{"formula": "Sn3In8 (110) surface", "sg": "C2/m", "case": "film thickness 4.3 Å", "xc": "HSE", "calculated VBM–CBM gap [eV]": 0.00}
{"formula": "L12 FeNi3 (311) surface", "case": "film thickness 4.2 Å", "xc": "HSE", "remark": "doubtful: the run may have ended in a false, metastable or unconverged electronic or spin state", "near-Fermi-level density of states (DOS, window half-width ≈ 0.2 eV) [states/eV per atom]": 0.271, "spin polarization ratio near the Fermi energy [%]": -7.93, "max. atomic spin moment m_s [μ_B]": 3.495}
{"formula": "Cs2Se (cesium selenide)", "case": "(010)-cut slab, ~10 Å thick, outermost Cs replaced by Tl", "xc": "r²SCAN", "calculated VBM–CBM gap [eV]": 2.42}
{"formula": "RhMnCuSe4", "sg": "Imma", "case": "arsenic substituting for selenium (AsSe) (next to 1 Cu, 2 Mn and 1 Rh), 1-in-16 replacement", "xc": "r²SCAN", "remark": "not the ground state", "cell length a [angstrom]": 7.227, "b [angstrom]": 7.403, "unit cell dimension c [angstrom]": 10.31, "average distance from the dopant site to its 4 nearest neighbors [angstrom]": 2.453, "change in average atomic volume [%]": -0.482}